Simulation summary

- reduced-density amorphous InGaZnO4 (ρ = 5.24 g cm⁻³), O atom (neighbours Ga at 1.82 Å (which has 3 O), Zn at 1.86 Å (3 O), In at 2.26 Å (5 O); 2.61 Å from the defect) at an O vacancy (charge +1; the missing O was bonded to 2 Ga and 2 Zn; nearest metals Ga at 1.7 Å, Ga at 1.9 Å, Zn at 2.5 Å, Zn at 3.3 Å and Zn at 3.7 Å): HSE06 on r²SCAN geometries (remark: a learned potential made the glass; this form is never the stable one in HSE06) net s spin on the atom (in its PAW sphere) 0.004 electrons, net p spin on the atom (in its PAW sphere) 0.055 electrons